Computed values

Q: What does PBEsol+D3(BJ) give for KTlS (space group P3m1)?
A: The hole effective mass (harmonic mean over directions) is 0.914 m_0, the isotropic shear modulus μ (Hill approximation) is 10.52 GPa, the E_VRH is 27.52 GPa, the single-crystal elastic constant C11 is 38.75 GPa and the single-crystal elastic constant C12 is 13.30 GPa.

Task: estimate the r²SCAN result for rhombohedral BeZn₄S₃Te₂ (space group R3m, rhombohedral) ((10-10) in-plane biaxial strain of -1%) (remark: without LO-TO splitting).
Answer: top zone-centre optical mode 518 cm-1

Task: estimate the r2SCAN+D3(BJ) result for monoclinic Sc₂SSe₂ (space group C2/m, monoclinic).
Answer: formation enthalpy -2.10 eV per atom

Task: estimate the OFR2 result for tetragonal BaRuIrAs₂ (space group I-4m2, tetragonal).
Answer: cell volume per atom 21.1 Å³/atom